We ran harmonic transition-state theory on RPBE//rev-vdW-DF2 on the reaction RuCp2* → Ru(cyclo[CCHCHCHCH])(Cp)* + H* on Ru(10-15) precovered with 8.9 NH per nm² (1.69 nm² cell) (remark: any barrier to entering the layer is left out; may be too fast, as any rise to the separated fragments isn't counted) and found that its log10 of the unblocked reaction probability per gas-surface encounter at 300 °C (no blocking by the layer) is -14.9.